When a C atom (bonded to 3 H and Al; one of 2 alike) of intact adsorbed AlMe2(OiPr) on hydroxylated α-quartz SiO2(0001) (9.7 geminal OH/nm²) (coverage 0.70 per nm²) is calculated with PBEsol ΔSCF on r2SCAN+rVV10 geometries (remark: not checked against measurements), the core-level C 1s binding-energy shift (relative to C bonded to 3 H and Al in gaseous AlMe2(OiPr)) is -1.00 eV.